{"compound": "Ga5N2As2Sb", "space_group": "R3m", "system": "silicon at the arsenic position (site 1 of 2), substitution level 1/8", "method": "r²SCAN", "remark": "doubtful", "total magnetization of the cell [μ_B]": 0.374, "maximum atom-resolved spin moment [μ_B]": 0.029}
{"compound": "Ba3InS4Cl", "space_group": "I4/mcm", "system": "neutral chlorine antisite on the sulfur site, 36 atoms/cell", "method": "GGA-PBEsol", "total magnetization of the cell [μ_B]": 1, "maximum atom-resolved spin moment [μ_B]": 0.192}
{"compound": "Mg3Cd4S6Se", "space_group": "Cm", "system": "gold at the cadmium position (site 1 of 4), substitution level 1/8", "method": "GGA-PBEsol", "total magnetization of the cell [μ_B]": 0.995, "maximum atom-resolved spin moment [μ_B]": 0.189}
{"compound": "Na2SiTeO6", "space_group": "R3", "system": "chlorine at the oxygen position (4-fold site), substitution level 1/24", "method": "vdW-DF-cx", "total magnetization of the cell [μ_B]": 1, "maximum atom-resolved spin moment [μ_B]": 0.216}
{"compound": "YZn3N3", "space_group": "P63/mmc", "system": "silicon at the nitrogen position (6-fold site), 16.7% Si-doped", "method": "GGA-PBEsol", "remark": "doubtful", "total magnetization of the cell [μ_B]": 0.146, "maximum atom-resolved spin moment [μ_B]": 0.033}
{"compound": "LaVO4", "space_group": "I41/a", "system": "neutral La vacancy, 48-atom cell", "method": "r²SCAN", "total magnetization of the cell [μ_B]": 3, "maximum atom-resolved spin moment [μ_B]": 0.560}
{"compound": "antiferrodistortive SrTiO3", "system": "bismuth at the titanium position, substitution level 1/8", "method": "HSE", "remark": "doubtful", "total magnetization of the cell [μ_B]": 0.500, "maximum atom-resolved spin moment [μ_B]": 0.095}
{"compound": "LaCuO3", "space_group": "Ama2", "system": "calcium at the lanthanum position, substitution level 1/8", "method": "WC", "total magnetization of the cell [μ_B]": 1, "maximum atom-resolved spin moment [μ_B]": 0.364}
{"compound": "Ba3ZrFe2O9", "space_group": "P-3m1", "system": "sulfur at the oxygen position (next to 2 Fe), 11.1% S-doped", "method": "mBJ", "total magnetization of the cell [μ_B]": 8.043, "maximum atom-resolved spin moment [μ_B]": 3.562}
{"compound": "Ca2TiO4", "space_group": "Fddd", "system": "neutral Ca vacancy, 28-atom cell", "method": "GGA-PBEsol", "total magnetization of the cell [μ_B]": 2, "maximum atom-resolved spin moment [μ_B]": 0.264}
{"compound": "H4NI", "space_group": "P4/nmm", "system": "neutral iodine vacancy, 48 atoms/cell", "method": "PBEsol+D3(BJ)", "total magnetization of the cell [μ_B]": 0.926, "maximum atom-resolved spin moment [μ_B]": 0.014}
{"compound": "Ca2SnO4", "space_group": "Pbam", "system": "zinc at the tin position, substitution level 1/4", "method": "r²SCAN", "total magnetization of the cell [μ_B]": 2, "maximum atom-resolved spin moment [μ_B]": 0.300}
{"compound": "Sc2S3", "space_group": "Fddd", "system": "nickel at the scandium position (site 2 of 2), substitution level 1/16", "method": "GGA-PBEsol", "total magnetization of the cell [μ_B]": 1, "maximum atom-resolved spin moment [μ_B]": 0.632}
{"compound": "ordered TiPtGe0.5Si0.5", "space_group": "R3m", "system": "neutral germanium vacancy (site 2 of 2), 48 atoms/cell", "method": "rev-vdW-DF2", "remark": "doubtful", "total magnetization of the cell [μ_B]": 0.224, "maximum atom-resolved spin moment [μ_B]": 0.040}
{"compound": "Cu2TlAlSe4", "space_group": "I-42m", "system": "nickel at the copper position, substitution level 1/8", "method": "r²SCAN", "remark": "doubtful: the moment doesn't fit the electron count, so bands are partly filled on this k-mesh", "total magnetization of the cell [μ_B]": 1.518, "maximum atom-resolved spin moment [μ_B]": 1.072}
{"compound": "Ba2ZnO3", "space_group": "C2/c", "system": "boron at the zinc position, substitution level 1/4", "method": "r²SCAN+rVV10", "total magnetization of the cell [μ_B]": 0.983, "maximum atom-resolved spin moment [μ_B]": 0.072}
{"compound": "In5GaN6", "space_group": "Cm", "system": "neutral In vacancy (site 3 of 5), 36-atom cell", "method": "GGA-PBEsol", "total magnetization of the cell [μ_B]": 2.92, "maximum atom-resolved spin moment [μ_B]": 0.573}
{"compound": "beta-FeSO4", "system": "neutral interstitial lithium atom, 48 atoms/cell", "method": "GGA-PBEsol", "total magnetization of the cell [μ_B]": 31, "maximum atom-resolved spin moment [μ_B]": 3.349}
{"compound": "Ga3Al4BN8", "space_group": "Cm", "system": "neutral B interstitial, 48-atom cell", "method": "r²SCAN", "total magnetization of the cell [μ_B]": 1, "maximum atom-resolved spin moment [μ_B]": 0.200}
{"compound": "ZnGa2Se4", "space_group": "P-42m", "system": "germanium at the gallium position, substitution level 1/8", "method": "TPSSh", "remark": "doubtful", "total magnetization of the cell [μ_B]": 0.500, "maximum atom-resolved spin moment [μ_B]": 0.080}
{"compound": "WFe4Al", "space_group": "F-43m", "system": "tin at the aluminum position, substitution level 1/4", "method": "GGA-PBEsol", "remark": "doubtful: two programs disagree under PBEsol", "total magnetization of the cell [μ_B]": 23.2}
{"compound": "Al7P3AsSb3", "space_group": "R3m", "system": "S substituting for P (site 2 of 3), 1 in 9", "method": "GGA-PBEsol", "remark": "doubtful: it relaxed to a cell whose proportions differ from the given one's by over 8%", "total magnetization of the cell [μ_B]": 0.345, "maximum atom-resolved spin moment [μ_B]": 0.011}
{"compound": "Co25Pb2", "space_group": "R-3m", "system": "far pair", "method": "DFT-LDA", "remark": "doubtful", "total magnetization of the cell [μ_B]": 37.25}
{"compound": "zircon GdVO4", "system": "europium at the gadolinium position, substitution level 1/6", "method": "GGA-PBEsol", "total magnetization of the cell [μ_B]": 41, "maximum atom-resolved spin moment [μ_B]": 6.876}